{"compound": "thermal ALD of NbSi2 on Si-terminated NbSi2(10-12) from NbH3Cp2, then SiH3N(CH3)2", "system": "doses: 10 Pa for 2 s then 100 Pa for 10 s, with 5 s purges", "method": "a mean-field microkinetic model on optB88-vdW//rev-vdW-DF2 (worse than guessing on published processes)", "remark": "this model missed its lab check; the model has no sink for the precursor's carbon, so any that stays limits growth; saturation is unsure, as dense layers rebuild the surface; no growth of NbSi2, with solid SiC favoured; that may be false, as this functional puts deposition too far uphill", "net Nb growth per cycle (300 °C) [atoms/nm²]": 0.00, "net Si growth per cycle (300 °C) [atoms/nm²]": 0.00, "net Nb growth per cycle (400 °C) [atoms/nm²]": 0.00, "net Si growth per cycle (400 °C) [atoms/nm²]": 0.00}